Simulation summary

Mo(OH) on Mo(111) was studied in r²SCAN+rVV10//rev-vdW-DF2 (remark: the same calculation in rev-vdW-DF2 missed its lab check), where its energy of formation from Mo(s), H₂O(g) and H₂(g) equals -1.54 eV.

TaF adsorbate on Al₃Ta(110), Al-terminated was studied in r²SCAN+rVV10//rev-vdW-DF2 (remark: the same calculation in rev-vdW-DF2 missed its lab check), where its energy of formation from Ta(s), HF(g) and H₂(g) equals -0.22 eV.

an N vacancy near the interface of Si3N4 on the polar faces of Al0.25Ga0.75N (1.4 Å into the amorphous Si3N4 from interface 2, the N face, (000-1), of Al0.25Ga0.75N against Si3N4, at a site bonded to 3 Si, Fermi level at the VBM of Al0.25Ga0.75N, against N2 molecules) was studied in HSE06 (remark: one site in one model; not checked against measurements), where its formation energy of the defect with charge q = +1 equals -0.22 eV and its formation energy of the defect with charge q = 0 equals 3.31 eV.

Within RPBE//rev-vdW-DF2, SiHI adsorbate on TaSi₂(101̄2), Si-terminated (remark: the same calculation in rev-vdW-DF2 missed its lab check) is found to have a formation energy relative to SiH₄(g), HI(g) and H₂(g) of -1.05 eV.

Within r2SCAN, V_O near the interfaces of a HfO₂/SiO₂ bilayer on Si(001) (1.3 Å into the amorphous SiO2 from interface 4, the lower (001) face of Si against SiO2, at a site bonded to 2 Si, Fermi level at the VBM of Si, against O2 molecules) (remark: one site in one model; not checked against measurements) is found to have a formation energy of the defect with charge q = +2 of 7.09 eV, a formation energy of the defect with charge q = +1 of 7.03 eV and a formation energy of the defect with charge q = 0 of 5.72 eV.

atomic oxygen adsorbed on ruthenium (101̄5) with oxygen preadsorbed at 5.9 atoms/nm² (1.69 nm² cell) was studied in RPBE//rev-vdW-DF2 (remark: the same calculation in rev-vdW-DF2 missed its lab check on clean surfaces; the search may have missed a lower arrangement of the layer), where its formation energy w.r.t. H₂O(g) + H₂(g) equals 0.41 eV.

SiH₂OC(CF₃)(CHC(CF₃)(O))(ads) on Ir(111) was studied in optB88-vdW//rev-vdW-DF2 (remark: the same calculation in rev-vdW-DF2 missed its lab check; a pose with a barely broken bond is lower; some starts fell apart, so it may be short-lived), where its formation energy referenced to gas-phase H₂O, CH₄, SiH₄, HF and H₂ equals 6.39 eV.

a peroxide defect formed by hole self-trapping (charge state +2) in amorphous In-Ga-Zn-O (In:Ga:Zn = 1:1:2) (on atoms within a few Å of an O site at the top of the valence band, originally bonded to Zn at 1.93 Å, In at 2.13 Å, Zn at 2.15 Å, In at 2.45 Å, Fermi level at the conduction band minimum, against the perfect film) was studied in r2SCAN (remark: a learned potential made the glass; not checked against measurements, and a related check on crystals missed; one site in one model; includes a lasting rearrangement of the glass; the holes would rather be in the valence band), where its formation energy at charge +2 equals 3.56 eV.

Within optB88-vdW//rev-vdW-DF2, cyclo-CH₂CH₂CH₂CH₂CH/NiSi(111) (Ni/Si termination) (remark: the same calculation in rev-vdW-DF2 missed its lab check) is found to have a formation energy w.r.t. CH₄(g) + H₂(g) of 2.67 eV.

Ti(CH₃CH(CH₂)CH₃)F₃* on Al-terminated Al₃Ti(110) was studied in optB88-vdW//rev-vdW-DF2 (remark: the same calculation in rev-vdW-DF2 missed its lab check), where its formation energy referenced to solid Ti and gas-phase CH₄, HF and H₂ equals -4.38 eV.

Within rev-vdW-DF2, Co(CH₂CHCH) on Co(0001) (remark: this method missed its lab check) is found to have an energy of formation from Co(s), CH₄(g) and H₂(g) of 3.52 eV.

interstitial O in amorphous InGaZnO4 (at a site where it rests at charge 0 as a peroxide ion, with O bonded to Ga at 1.91 Å, In at 2.63 Å, and O bonded to In at 2.17 Å, In at 2.24 Å, Fermi level at the conduction band minimum, against ½O2) was studied in HSE06 (relaxed in HSE06) (remark: a learned potential made the glass; not checked against measurements, and a related check on crystals missed; one site in one model), where its formation energy at charge 0 equals 0.71 eV.

CCHCHCC on Al/Ni-terminated NiAl(110) with 8.5 preadsorbed O atoms/nm² (0.94 nm² cell) was studied in RPBE//rev-vdW-DF2 (remark: the same calculation in rev-vdW-DF2 missed its lab check on clean surfaces; the layer rearranges into a higher form than its reference, and a lower one may exist), where its formation energy w.r.t. CH₄(g) + H₂(g) equals 9.85 eV and its shift in adsorption energy vs. the clean surface (positive if weaker) equals 1.03 eV.

atomic Rh adsorbed on Rh(111) precovered with 11.9 O per nm² (1.01 nm² cell) was studied in rev-vdW-DF2 (remark: this method missed its lab check on clean surfaces), where its ΔEf (reference: Rh(s)) equals 1.30 eV and its shift in adsorption energy vs. the clean surface (positive if weaker) equals -0.25 eV.

Within optB88-vdW//rev-vdW-DF2, CH₂ on β-Mo₂N(001) with both Mo and N atoms in the terminating layer (remark: the same calculation in rev-vdW-DF2 missed its lab check) is found to have a formation energy w.r.t. CH₄(g) + H₂(g) of 0.51 eV.

an intact O₂ molecule in the interstitial space of amorphous In–Ga–Zn oxide (In/Ga/Zn = 5/1/3) (at a site beside a void where it rests at charge 0 as a triplet O2 molecule, with O bonded to no metal, and O bonded to no metal, Fermi level at the conduction band minimum, against O2 gas) was studied in r2SCAN (remark: a learned potential made the glass; not checked against measurements, and a related check on crystals missed; without dispersion; one site in one model; includes a lasting rearrangement of the glass), where its formation energy at charge -2 equals 0.35 eV.

interstitial hydrogen near the interface between amorphous HfO₂ and the underlying amorphous InGa₃Zn₂O₈ (1.2 Å into the amorphous InGa3Zn2O8 from interface 2, bonded to 1 O at charge +1, bonded to 2 Zn at charge -1, Fermi level at the VBM of amorphous InGa3Zn2O8, against H2 molecules) was studied in HISS (remark: one site in one model; not converged with the cell's size; not checked against measurements), where its formation energy of the defect with charge q = -1 equals 4.03 eV.

Within RPBE//rev-vdW-DF2, Al(N(CH3)2)3Br adsorbed on Al-terminated γ-TiAl(110) (remark: the same calculation in rev-vdW-DF2 missed its lab check) is found to have an E_f [Al(s)/HBr(g)/CH₄(g)/NH₃(g)/H₂(g) references] of 4.46 eV.

Within HISS, interstitial hydrogen near the interface between amorphous Al₂O₃ and the underlying amorphous InGaZn₄O₇ (6.9 Å into the amorphous InGaZn4O7 from interface 2, bonded to 1 O at charge +1, bonded to 1 In + 1 Zn at charge -1, Fermi level at the VBM of amorphous InGaZn4O7, against H2 molecules) (remark: one site in one model; includes a wider rearrangement of the stack; not checked against measurements) is found to have a formation energy of the defect with charge q = +1 of -3.71 eV.

Within HISS, a Si monovacancy near the interface between Si₃N₄ and Si(001) (3.8 Å into the Si from interface 2, at a site bonded to 4 Si, Fermi level at the VBM of Si, against Si) (remark: one site in one model; includes a wider rearrangement of the stack; not checked against measurements) is found to have a formation energy of the defect with charge q = 0 of 3.56 eV, a formation energy of the defect with charge q = -1 of 4.49 eV and a formation energy of the defect with charge q = -2 of 6.10 eV.

SiClN(CH₃)₂ adsorbate on Mo₅Si₃(110), Si-terminated was studied in r²SCAN+rVV10//rev-vdW-DF2 (remark: the same calculation in rev-vdW-DF2 missed its lab check), where its formation energy referenced to gas-phase CH₄, NH₃, SiH₄, HCl and H₂ equals -0.38 eV.

Within optB88-vdW//rev-vdW-DF2, CHC* on Al/Rh-terminated RhAl(110) (remark: the same calculation in rev-vdW-DF2 missed its lab check) is found to have a formation energy w.r.t. CH₄(g) + H₂(g) of 3.10 eV.

Within RPBE//rev-vdW-DF2, ZrI2 adsorbed on Si-terminated ZrSi2(021) (axes c < a < b) (remark: the same calculation in rev-vdW-DF2 missed its lab check) is found to have an energy of formation from Zr(s), HI(g) and H₂(g) of -3.78 eV.

the molecular O₂ interstitial defect in amorphous InZnO (In/Zn = 1/5) (at a site beside a void where it rests at charge 0 as a triplet O2 molecule, with O bonded to no metal, and O bonded to Zn at 2.34 Å, Fermi level at the conduction band minimum, against O2 gas) was studied in HISS (remark: a learned potential made the glass; not checked against measurements, and a related check on crystals missed; without dispersion; one site in one model; includes a lasting rearrangement of the glass), where its formation energy at charge 0 equals 1.20 eV, its formation energy at charge -1 equals -0.60 eV and its formation energy at charge -2 equals -0.43 eV.

Within r2SCAN, the fluorine-on-oxygen substitutional defect in amorphous indium-gallium-zinc oxide (In:Ga:Zn molar ratio of 3:2:1) (at an O site originally bonded to Ga at 1.84 Å, In at 2.08 Å, In at 2.11 Å, Fermi level at the conduction band minimum, against ½F2 and ½O2) (remark: a learned potential made the glass; not checked against measurements; one site in one model) is found to have a formation energy at charge +1 of -1.28 eV.

Within r2SCAN, F on O's site in amorphous In-Ga-Zn oxide (In:Ga:Zn = 2:2:1) (at an O site originally bonded to In at 2.10 Å, In at 2.11 Å, In at 2.16 Å, In at 2.65 Å, Fermi level at the conduction band minimum, against ½F2 and ½O2) (remark: a learned potential made the glass; not checked against measurements; one site in one model; in a larger cell the conduction band may take its electrons; includes a lasting rearrangement of the glass) is found to have a formation energy at charge -1 of -0.18 eV.

substitutional F on the O site in amorphous In-Ga-O (In:Ga = 1:2) (at an O site originally bonded to Ga at 1.90 Å, Ga at 1.90 Å, Ga at 1.97 Å, In at 2.54 Å, Fermi level at the conduction band minimum, against ½F2 and ½O2) was studied in HISS (remark: a learned potential made the glass; not checked against measurements; one site in one model), where its formation energy at charge +1 equals 0.49 eV.

Ta(HN(CH3)2)N adsorbed on N-terminated ε-TaN(10-11) was studied in rev-vdW-DF2 (remark: this method missed its lab check), where its formation energy referenced to solid Ta and gas-phase CH₄, NH₃ and H₂ equals -0.27 eV.

Within r²SCAN+rVV10//rev-vdW-DF2, Si₂ adsorbate on NiSi₂(111), Si-terminated (remark: the same calculation in rev-vdW-DF2 missed its lab check; an adsorbate's atoms are at most weakly bonded to each other; some starts fell apart, so it may be short-lived) is found to have a formation energy w.r.t. SiH₄(g) + H₂(g) of 0.88 eV.

Within DD-PBE0, the nitrogen-on-oxygen substitutional defect in amorphous indium-gallium-zinc oxide (In:Ga:Zn molar ratio of 3:1:1) (at an O site originally bonded to Zn at 1.96 Å, Zn at 2.06 Å, In at 2.08 Å, Zn at 2.14 Å, Fermi level at the conduction band minimum, against ½N2 and ½O2) (remark: a learned potential made the glass; not checked against measurements, and a related check on crystals missed; a single hole may be bound too weakly; one site in one model) is found to have a formation energy at charge 0 of 4.30 eV.

substitutional F on the O site in amorphous In-Zn-O (In:Zn = 1:1) (at an O site originally bonded to Zn at 1.95 Å, In at 2.07 Å, Zn at 2.08 Å, In at 2.14 Å, Fermi level at the conduction band minimum, against ½F2 and ½O2) was studied in r2SCAN (remark: a learned potential made the glass; not checked against measurements; one site in one model), where its formation energy at charge +1 equals -1.35 eV.

Within RPBE//rev-vdW-DF2, Co(CH3NC(CH3)NCH2)(Me-amd) adsorbed on Al/Co-terminated CoAl(110) (Me-amd: N,N'-dimethylacetamidinate) (remark: the same calculation in rev-vdW-DF2 missed its lab check) is found to have a formation energy referenced to solid Co and gas-phase CH₄, NH₃ and H₂ of 11.55 eV.